YLa$_2$Ag (P4/mmm)
functional: r²SCAN
D(E) averaged from about 0.2 eV below to about 0.2 eV above E$_F$: 1.172 states/eV per atom
G$_{VRH}$: 13.58 GPa
polycrystalline Young's modulus (Hill): 36.24 GPa
elastic stiffness c11: 73.52 GPa
elastic stiffness c12: 13.30 GPa
elastic stiffness c13: 25.78 GPa

CdBaO$_2$ (P3$_1$21)
functional: MACE-MPA-0+D3(BJ) (machine-learned potential)
incompressibility: 72 GPa

Bi$_2$Sr$_4$O (I4/mmm)
functional: LDA
calculated electronic band gap: 0.72 eV

Ba2CuO2F (R-3m), +1% biaxial strain in the (0001) plane
functional: r²SCAN
volume per atom: 21.6 A^3/atom

CaSrRbO$_6$I (R3), under 2.5 GPa
functional: PET-OMat-S (machine-learned potential)
volume per atom: 16.1 A^3/atom

MoTiSSe$_3$ (P3m1), (0001) biaxial strain, ε$_∥$ = +1.6%, ε$_⊥$ = 0
functional: r²SCAN+D3(BJ)
D(E) averaged from about 0.2 eV below to about 0.2 eV above E$_F$: 0.364 states/eV per atom
elastic strain energy: 6.860 meV per atom
average in-plane normal stress (+ tensile, − compressive): 3.220 GPa

Al$_5$P$_2$As$_3$ (Cm)
functional: r²SCAN
harmonic mean of the directional hole effective masses: 0.337 m_e

Al$_3$AsSb$_2$ (P3m1)
functional: PBEsol
enthalpy of formation: -0.18 eV per atom

Hg$_4$Cd$_2$Se$_3$S$_3$ (P1)
functional: LDA
enthalpy of formation: -0.35 eV per atom

WVP$_2$ (P$\bar{3}$m1)
functional: r²SCAN+SOC
volume per atom: 13.8 A^3/atom

SrMg2PtZn (I4mm)
functional: r²SCAN
ρ × λ parallel to the c axis: 14.61 10⁻¹⁶ Ω m²

La$_2$BaO$_2$ (I4/mmm)
functional: HISS
D(E) averaged from about 0.2 eV below to about 0.2 eV above E$_F$: 0.675 states/eV per atom
G$_{VRH}$: 11.43 GPa
polycrystalline Young's modulus (Hill): 30.26 GPa
elastic stiffness c11: 71.21 GPa
elastic stiffness c12: 5.67 GPa
elastic stiffness c13: 14.60 GPa